Calculated properties

crystal; symmetry; case; method; remark; result
SrOs2O6 (10-11); P-31m, #162; slab thickness = 6.8 Å; DFT-r2SCAN; -; CBM depth below vacuum 3.89 eV
Ta2Mn3Ge; P63/mmc; neutral Ge vacancy, 36-atom cell; r2SCAN+rVV10; -; "density of electronic states g(E) within roughly 0.4 eV on either side of the Fermi level 0.843 states/eV per atom; spin polarisation near the Fermi level 3.21 %; total magnetization of the cell 27.15 Bohr magnetons; largest single-site spin moment (m_max) 2.321 Bohr magnetons"
Ta2Ru; I4/mmm; (001) surface, 9.7 Å film; DFT-r2SCAN; -; density of electronic states g(E) within roughly 0.2 eV on either side of the Fermi level 1.303 states/eV per atom
MgCu2V2O8; C2/m, #12; substitutional chlorine on the oxygen site (next to 2 Cu and 1 V), substitution level 1/16; DFT (LDA); "not the ground state; doubtful: it includes the strain energy of another functional's geometry"; substitution energy E_sub 0.48 eV
La3Pt4Ge2; C2/m; (010) surface, 4.3 Å film; DFT-r2SCAN; -; workfunction 3.25 eV
ScClI2; C2/m, #12; -; rVV10; -; calculated band gap Eg 1.81 eV
hexagonal Na3P; P63/mmc; (10-10) surface, 8.5 Å film; PET-OMat-S (machine-learned potential); -; γ_surf 0.65 J/m2
Mg3Zn18S9P2Te10; P1, #1; intermediate pair; DFT (LDA); doubtful: it includes the strain energy of another functional's geometry; defect–defect interaction energy (negative if attractive) 0.059 eV
GaAl2BN4; I-4, #82; -; DFT-PBEsol; -; me* 0.47 m0
WAl5; P6322; Ta substituting for W, 1 in 6; DFT-r2SCAN; -; "lattice parameter along the a axis 4.880 Å; unit-cell edge length c 8.862 Å; average distance from the dopant site to its 12 nearest neighbors 2.796 Å; per-atom volume change ΔV/V0 0.812 %"
CaNiSi3; I4mm; neutral Ni vacancy, 25-atom cell, from the pure elements; DFT-HSE06; doubtful: it includes the strain energy of another functional's geometry; formation energy E_f 2.70 eV
HfNb3WC5; R3m, #160; substitutional zirconium on the tungsten site, substitution level 1/4; OFR2; doubtful: it includes the strain energy of another functional's geometry; substitution energy E_sub -2.82 eV
scandium monotelluride; P63/mmc, #194; substitutional chlorine on the tellurium site (site 2 of 2), substitution level 1/16; DFT-r2SCAN; -; substitution energy E_sub 0.53 eV
Os7Ru2As6; R3, #146; -; r2SCAN+SOC; -; calculated band gap Eg 0.00 eV
Zr4SiGe7; Cm; -; DFT-r2SCAN; -; bulk modulus B0 118 GPa
H4NI; P4/nmm, #129; substitutional sulfur on the iodine site, substitution level 1/8; HSE06+D3; -; "calculated gap between the highest occupied and lowest unoccupied levels 2.310 eV; total magnetization of the cell 1 Bohr magnetons; largest single-site spin moment (m_max) 0.498 Bohr magnetons"
TaWSe3Te; Imm2, #44; neutral tungsten vacancy, calculated in a cell of 24 atoms; rVV10; -; density of electronic states g(E) within roughly 0.4 eV on either side of the Fermi level 0.548 states/eV per atom
Sb2NiCS2; Cm, #8; -; PBEsol+DMFT; -; "maximum PM-phase persistent d-shell moment 0.205 Bohr magnetons; max. d-shell μ_inst 1.094 Bohr magnetons; ratio of the quasiparticle effective mass to the band mass 1.344"
HfPt4S4Se6; Cm, #8; 2D sheet, layer count 1; optB88-vdW; doubtful: it includes the strain energy of another functional's geometry; ΔHf -0.53 eV per atom
alpha-germanium(IV) nitride; -; substitutional vanadium on the germanium site (site 2 of 2), substitution level 1/12; DFT-HSE06; -; "calculated gap between the highest occupied and lowest unoccupied levels 2.296 eV; total magnetization of the cell 1 Bohr magnetons; largest single-site spin moment (m_max) 0.819 Bohr magnetons"
D024 TiPt3; P63/mmc; In substituting for Ti (site 1 of 2), 1 in 8; BEEF-vdW; doubtful: the average over energy may be far from the value at the Fermi level itself, and can even change the other way; density of electronic states g(E) within roughly 0.4 eV on either side of the Fermi level 0.528 states/eV per atom
Si7C3; Cm; Bi substituting for Si (site 4 of 7), 1 in 21; DFT (LDA); -; density of electronic states g(E) within roughly 0.4 eV on either side of the Fermi level 0.127 states/eV per atom
CaLa3Se4; Cmmm; neutral Se interstitial, 32-atom cell, from the pure elements; r2SCAN+D3(BJ)-ATM+SOC; doubtful: it includes the strain energy of another functional's geometry; formation energy E_f 0.44 eV
Sc3BPb; R-3m, #166; substitutional arsenic on the lead site, substitution level 1/7; DFT-r2SCAN; -; substitution energy E_sub -0.36 eV
silicon dioxide; P212121, #19; substitutional lithium on the silicon site (site 1 of 2), substitution level 1/8; DFT-r2SCAN; -; "lattice parameter along the a axis 6.604 Å; lattice constant b 7.239 Å; unit-cell edge length c 7.159 Å; average distance from the dopant site to its 4 nearest neighbors 1.851 Å; per-atom volume change ΔV/V0 -0.609 %"
Y6C2NTe3 (010); C2/m, #12; slab thickness = 11.3 Å; r2SCAN+SOC; doubtful: it includes the strain energy of another functional's geometry; γ_surf 1.20 J/m2
Sr3Ca3Sn10; C2, #5; -; DFT (LDA); -; calculated band gap Eg 0.00 eV
Ag3PtCu2Al10; Amm2, #38; -; EAM (force field); -; "polycrystalline transverse sound velocity 2.527 km/s; Debye temperature from elastic constants 336.1 K"
Ba5ZnIn2; Pbam, #55; -; SevenNet-0 (machine-learned potential); -; ΔHf -0.33 eV per atom
PtSe4; -; Pd substituting for Pt in a sheet, 1 in 4; DFT-PBEsol; -; workfunction 4.97 eV
Hf3ZrRu4; Pmmm, #47; neutral antisite zirconium on the ruthenium sublattice (next to 4 Hf and 4 Zr), calculated in a cell of 32 atoms; OFR2; -; density of electronic states g(E) within roughly 0.4 eV on either side of the Fermi level 0.433 states/eV per atom
barium chromate(VI); Cmcm, #63; (001) facet, slab thickness = 15.9 Å; optB88-vdW; -; CBM depth below vacuum 4.24 eV